(0001) surface of β-Si₃N₄ covered with NH₂ (6.0 nm⁻²) and NH (6.0 nm⁻²), reaction N-H* + N-Zr(NMe2)3* → (N)2Zr(NMe2)2* + HNMe2 (later ligand exchange; following N-H* + Zr(NMe2)4 → N-Zr(NMe2)3* + HNMe2; the grafted Zr is bonded to one NH and one NH2 of the surface), 1.50 nm² surface cell
functional: HSE06-D3(BJ)//r2SCAN+rVV10 with a ωB97M-V cluster correction
remark: r2SCAN+rVV10 missed its lab check on barriers; may be largely strain
Ea: 0.78 eV
back-reaction barrier from the surface-bound products: 0.87 eV
overall activation energy (maximum energy increase from any state to any later state, including desorption): 0.78 eV

a-SiO₂ surface with an areal OH density of 4.1 × 10¹⁴ cm⁻², reaction O-H* + O-Mg(OH)* → (O)2Mg* + H2O (condensation; following O-H* + MgCp2 → O-Mg(C5H5)* + CpH and then O-Mg(C5H5)* + H2O → O-Mg(OH)* + CpH; the grafted Mg is bonded to one O and two OH of the surface), 1.45 nm² surface cell
functional: rev-vdW-DF2//r2SCAN+rVV10
remark: not checked against measurements; one patch of a glass that a learned potential made; the starting surface has a lower form
Ea: 0.08 eV
back-reaction barrier from the surface-bound products: 0.18 eV
overall activation energy (maximum energy increase from any state to any later state, including desorption): 1.00 eV

one-SH-one-H-per-dimer Ge(100)-(2×1) with all SH on the same side of the row, etch step (*Ge)2(*GeH)Ge(SH) + HF(g) + HF(g) → (*Ge)2GeF(SH) + *GeH2 + HF(g) (HF breaking the Ge-Ge dimer bond, with a second HF as the proton's relay), initial-state site: d(Ge–S) = 2.26 Å, d(Ge–Ge) = 2.45, 2.46, 2.50 Å, cell area 1.28 nm²
functional: HSE06-D3(BJ)//r2SCAN+rVV10 with a ωB97M-V cluster correction
remark: r2SCAN+rVV10 missed its lab check on barriers; the relay never takes the proton
activation energy from the adsorbed state: 1.80 eV
saddle-point energy relative to the separated reactants: 0.96 eV
energy barrier of the back reaction from the adsorbed products: 1.81 eV

otherwise clean Si(001)-2×1, reaction NH2* → NH* + H* (decomposition of an adsorbed fragment; the group's H moves to a surface Si atom that is two bonds from its site, and its N atom bonds to a surface Si atom that is bonded to its site) at the two atoms of one dimer (Si-NH2 and Si-H), 2.36 nm² cell
functional: r2SCAN+rVV10
remark: this method missed its lab check on barriers; a spin crossing wasn't calculated; its electronic state is in doubt
activation energy Ea: 2.12 eV
reverse activation energy: 1.61 eV

(100)-(2×1) Si₀.₅Ge₀.₅ with one H on each dimer atom, etch step (*Ge)SiF3 + HF(g) + H2O(g) → *GeH + H2O(g) + SiF4(g) (HF breaking the last Si-Ge back bond, with H2O as the proton's relay; once the site has reacted with 2 HF), initial Si site coordination: 3 F at 1.58/1.59/1.59 Å + 1 Ge at 2.37 Å, A_cell = 1.22 nm²
functional: rev-vdW-DF2//r2SCAN+rVV10
remark: r2SCAN+rVV10 missed its lab check on barriers; a lower path may exist; one random arrangement of the alloy
activation energy from the adsorbed state: 1.07 eV
saddle-point energy relative to the separated reactants: 0.30 eV
energy barrier of the back reaction from the adsorbed products: 1.95 eV